Task: estimate the r2SCAN meta-GGA result for Mg$_{2}$Ge$_{2}$SbP$_{3}$ (C2).
Answer: lattice thermal conductivity in its best direction at 300 K by the Boltzmann equation in r2SCAN 12.62 W/(m K)

Task: estimate the r2SCAN meta-GGA result for ZnIn2SnO6 (R3).
Answer: lattice thermal conductivity in its best direction at 300 K by the Boltzmann equation in r2SCAN 7.14 W/(m K)

Task: estimate the r2SCAN meta-GGA result for SrMg2N2 (P-3m1).
Answer: lattice thermal conductivity in its best direction at 300 K by the Boltzmann equation in r2SCAN 12.08 W/(m K)

Task: estimate the r2SCAN meta-GGA result for M'-YTaO4 (P2/c).
Answer: lattice thermal conductivity in its best direction at 300 K by the Boltzmann equation in r2SCAN 7.90 W/(m K)

Q: What does r2SCAN meta-GGA give for calcium ferrite-type In$_{2}$SrO$_{4}$?
A: The lattice thermal conductivity in its best direction at 300 K by the Boltzmann equation in r2SCAN is 10.53 W/(m K).

Q: What does r2SCAN meta-GGA give for GaZn$_{3}$CuS$_{5}$ (P1)?
A: The lattice thermal conductivity in its best direction at 300 K by the Boltzmann equation in r2SCAN is 16.74 W/(m K).

Task: estimate the r²SCAN+rVV10 result for chalcopyrite AlAgTe$_{2}$.
Answer: lattice thermal conductivity in its best direction at 300 K by the Boltzmann equation in r2SCAN 1.55 W/(m K)

Q: What does r²SCAN+rVV10 give for Ba$_{4}$GeP$_{4}$ (P$\bar{4}$3n)?
A: The lattice thermal conductivity in its best direction at 300 K by the Boltzmann equation in r2SCAN is 2.38 W/(m K).

Q: What does r2SCAN meta-GGA give for Cu2Al2SeS3 (C2)?
A: The lattice thermal conductivity in its best direction at 300 K by the Boltzmann equation in r2SCAN is 6.32 W/(m K).

Task: estimate the r2SCAN meta-GGA result for Tm$_{2}$BaO$_{4}$ (Cmcm).
Answer: lattice thermal conductivity in its best direction at 300 K by the Boltzmann equation in r2SCAN 10.32 W/(m K)

Q: What does r²SCAN+rVV10 give for Al$_{2}$SiO$_{5}$ (Pnnm)?
A: The lattice thermal conductivity in its best direction at 300 K by the Boltzmann equation in r2SCAN is 16.31 W/(m K).

Task: estimate the r²SCAN+rVV10 result for wurtzite CdTe (P63mc).
Answer: lattice thermal conductivity in its best direction at 300 K by the Boltzmann equation in r2SCAN 3.99 W/(m K)

Q: What does r2SCAN meta-GGA give for ScB3O6 (Ibam) (temperature: 300)?
A: The lattice thermal conductivity in its best direction at 300 K by the Boltzmann equation in r2SCAN is 9.75 W/(m K), the mean lattice thermal conductivity with one isotope of each element at 300 K by the Boltzmann equation in r2SCAN is 7.34 W/(m K), the share of the heat-carrying phonons' scattering that is by four-phonon collisions at 300 K by the Boltzmann equation in r2SCAN is 9.9 %, the free path beyond which half of the heat is carried at 300 K by the Boltzmann equation in r2SCAN is 15.4 nm, the lattice thermal conductivity along a at 300 K by the Boltzmann equation in r2SCAN is 6.14 W/(m K) and the lattice thermal conductivity along b at 300 K by the Boltzmann equation in r2SCAN is 5.68 W/(m K).

Task: estimate the r2SCAN meta-GGA result for UCaSr$_{2}$O$_{6}$ (P2$_{1}$/c).
Answer: lattice thermal conductivity in its best direction at 300 K by the Boltzmann equation in r2SCAN 3.23 W/(m K)

Task: estimate the r2SCAN meta-GGA result for Y$_{2}$O$_{2}$Se (P$\bar{3}$m1).
Answer: lattice thermal conductivity in its best direction at 300 K by the Boltzmann equation in r2SCAN 15.76 W/(m K)

Task: estimate the r2SCAN meta-GGA result for La$_{2}$O$_{4}$ (C2/m) (temperature: 300, grain: 20).
Answer: lattice thermal conductivity in its best direction at 300 K by the Boltzmann equation in r2SCAN 9.75 W/(m K), mean lattice thermal conductivity with one isotope of each element at 300 K by the Boltzmann equation in r2SCAN 8.57 W/(m K), share of the heat-carrying phonons' scattering that is by four-phonon collisions at 300 K by the Boltzmann equation in r2SCAN 5.0 %, free path beyond which half of the heat is carried at 300 K by the Boltzmann equation in r2SCAN 29.3 nm, lattice thermal conductivity along a at 300 K by the Boltzmann equation in r2SCAN 9.45 W/(m K) and lattice thermal conductivity along b at 300 K by the Boltzmann equation in r2SCAN 9.37 W/(m K)

Task: estimate the r2SCAN meta-GGA result for La$_{2}$Si$_{3}$O$_{9}$ (P6$_{3}$/m).
Answer: lattice thermal conductivity in its best direction at 300 K by the Boltzmann equation in r2SCAN 3.12 W/(m K)

Task: estimate the r2SCAN meta-GGA result for Zn$_{2}$HgMgS$_{4}$ (I$\bar{4}$) (temperature: 300, grain: 20).
Answer: lattice thermal conductivity in its best direction at 300 K by the Boltzmann equation in r2SCAN 3.33 W/(m K), mean lattice thermal conductivity with one isotope of each element at 300 K by the Boltzmann equation in r2SCAN 3.31 W/(m K), share of the heat-carrying phonons' scattering that is by four-phonon collisions at 300 K by the Boltzmann equation in r2SCAN 25.3 %, free path beyond which half of the heat is carried at 300 K by the Boltzmann equation in r2SCAN 128.0 nm, lattice thermal conductivity along a at 300 K by the Boltzmann equation in r2SCAN 3.33 W/(m K) and lattice thermal conductivity along b at 300 K by the Boltzmann equation in r2SCAN 3.33 W/(m K)

Q: What does r2SCAN meta-GGA give for SnCdP$_{2}$ chalcopyrite?
A: The lattice thermal conductivity in its best direction at 300 K by the Boltzmann equation in r2SCAN is 17.71 W/(m K), the mean lattice thermal conductivity with one isotope of each element at 300 K by the Boltzmann equation in r2SCAN is 17.98 W/(m K), the share of the heat-carrying phonons' scattering that is by four-phonon collisions at 300 K by the Boltzmann equation in r2SCAN is 16.1 %, the free path beyond which half of the heat is carried at 300 K by the Boltzmann equation in r2SCAN is 334.2 nm, the lattice thermal conductivity along a at 300 K by the Boltzmann equation in r2SCAN is 16.98 W/(m K) and the lattice thermal conductivity along b at 300 K by the Boltzmann equation in r2SCAN is 16.98 W/(m K).
When SnCdP2 (I-42d) is measured, the thermal conductivity is 14 W/(m K) (chalcopyrite, 300 K).

Q: What does r²SCAN+rVV10 give for ScNdBr$_{3}$ (C2/m)?
A: The lattice thermal conductivity in its best direction at 300 K by the Boltzmann equation in r2SCAN is 5.12 W/(m K).

Q: What does r2SCAN meta-GGA give for ZrSr$_{4}$N$_{4}$ (P$\bar{1}$)?
A: The lattice thermal conductivity in its best direction at 300 K by the Boltzmann equation in r2SCAN is 3.30 W/(m K).

Task: estimate the r2SCAN meta-GGA result for InZnAsSe (Pmn2$_{1}$) (temperature: 300).
Answer: lattice thermal conductivity in its best direction at 300 K by the Boltzmann equation in r2SCAN 10.32 W/(m K), mean lattice thermal conductivity with one isotope of each element at 300 K by the Boltzmann equation in r2SCAN 10.01 W/(m K), share of the heat-carrying phonons' scattering that is by four-phonon collisions at 300 K by the Boltzmann equation in r2SCAN 12.4 %, free path beyond which half of the heat is carried at 300 K by the Boltzmann equation in r2SCAN 154.6 nm, lattice thermal conductivity along a at 300 K by the Boltzmann equation in r2SCAN 10.04 W/(m K) and lattice thermal conductivity along b at 300 K by the Boltzmann equation in r2SCAN 10.32 W/(m K)

Task: estimate the r2SCAN meta-GGA result for Sn$_{3}$RaO$_{4}$ (P$\bar{6}$2c).
Answer: lattice thermal conductivity in its best direction at 300 K by the Boltzmann equation in r2SCAN 8.46 W/(m K)

Q: What does r2SCAN meta-GGA give for TaSmNaKO$_{5}$ (P4/nmm)?
A: The lattice thermal conductivity in its best direction at 300 K by the Boltzmann equation in r2SCAN is 3.20 W/(m K).